{"formula": "cadmium iodide", "case": "nanosheet, biaxially strained in plane by +2%", "xc": "PBE", "E_vac − E_CBM [eV]": 4.00}
{"formula": "Cr2PGe", "sg": "P-6m2", "xc": "LDA", "DOS near E_F (about ±0.2 eV) [states/eV per atom]": 0.655, "Fermi-surface average of v_F [10⁵ m/s]": 2.381}
{"formula": "HfSi4Ge5", "sg": "I-4m2", "xc": "PBEsol", "DOS near E_F (about ±0.2 eV) [states/eV per atom]": 0.238}
{"formula": "BiAlO3", "sg": "R3m", "case": "under biaxial strain of -1.5% in the (0001) plane", "xc": "r2SCAN", "mean atomic volume [Å^3/atom]": 10.9}
{"formula": "CoVS2Br2", "case": "nanosheet", "xc": "HSEsol", "highest spin moment of any atom [Bohr magnetons]": 1.920}
{"formula": "Sm2TiAlO6", "sg": "P4/mmm", "case": "at 3 GPa", "xc": "PBE", "mean atomic volume [Å^3/atom]": 11.3}
{"formula": "CdZn7S8", "sg": "P3m1", "case": "+1.8% shear strain between [0001] and [1-100]", "xc": "r2SCAN", "strain energy [meV per atom]": 0.543, "shear stress [GPa]": 0.478}
{"formula": "Nb2ZrMoO8", "sg": "Pmm2", "case": "+3% [010] uniaxial strain", "xc": "PBEsol", "largest O–ligand distance in the first coordination shell [Å]": 2.580, "average lateral strain [%]": -0.625}
{"formula": "MgHf2O5", "sg": "Cmcm", "case": "-0.8% [010] uniaxial strain", "xc": "r2SCAN", "largest Hf–ligand distance in the first coordination shell [Å]": 2.227, "average lateral strain [%]": 0.241}
{"formula": "PbCdSe2", "sg": "R-3m", "xc": "LDA (VWN)", "average electron effective mass [mₑ]": 0.19}
{"formula": "SnZrO3", "sg": "R3m", "xc": "PBEsol", "enthalpy of formation [eV per atom]": -2.53}
{"formula": "CoNiO4", "case": "nanosheet", "xc": "PBE", "DOS near E_F (about ±0.2 eV) [states/eV per atom]": 0.419, "spin polarization near the Fermi level [%]": -94.21, "highest spin moment of any atom [Bohr magnetons]": 0.757}
{"formula": "Ga3Al3PAs5", "sg": "P3m1", "xc": "PET-OMat-S (machine-learned potential)", "lowest optical phonon frequency at Γ (imaginary shown as negative) [cm^-1]": 40.50}
{"formula": "YScGaN3", "sg": "P3m1", "xc": "r2SCAN", "average electron effective mass [mₑ]": 0.38}
{"formula": "ordered Sn0.5Si0.5O2", "sg": "Cc", "xc": "MACE-MPA-0 (machine-learned potential)", "mean atomic volume [Å^3/atom]": 22.0}
{"formula": "ordered Sc0.5Al0.5N", "sg": "P4/mmm", "xc": "PBE", "bulk elastic modulus [GPa]": 213}
{"formula": "ordered MoS0.5Se1.5", "case": "nanosheet, biaxially strained in plane by -1.5%", "xc": "PBEsol", "remark": "doubtful", "IP [eV]": 5.59}
{"formula": "MgSnO2", "sg": "P4mm", "xc": "LDA", "remark": "doubtful", "directional harmonic mean hole mass ⟨1/m_h*⟩⁻¹ [mₑ]": 1.615}
{"formula": "VZrS2Se2", "sg": "P-3m1", "xc": "LDA", "net magnetic moment μ [Bohr magnetons per atom]": 0.18}
{"formula": "aluminum selenide", "sg": "P-3m1", "case": "+0.8% [1-100] uniaxial strain", "xc": "PBE+D3(BJ)", "remark": "doubtful: the gap is so narrow that the bands may be inverted", "directional harmonic mean hole mass ⟨1/m_h*⟩⁻¹ [mₑ]": 0.379}
{"formula": "Zn3HgSTe3", "sg": "P3m1", "xc": "Stillinger-Weber (force field)", "remark": "without LO-TO splitting", "highest phonon wavenumber at q = 0 (without LO–TO splitting) [cm^-1]": 398}
{"formula": "Bi2Al4O9", "sg": "Pbam", "xc": "PBE", "directional harmonic mean hole mass ⟨1/m_h*⟩⁻¹ [mₑ]": 2.169}
{"formula": "zinc indium telluride", "sg": "I-4", "case": "under biaxial strain of +0.5% in the (001) plane", "xc": "LDA", "mean atomic volume [Å^3/atom]": 31.9}
{"formula": "InGaAlP3", "sg": "P3m1", "xc": "LDA", "mean atomic volume [Å^3/atom]": 21.5}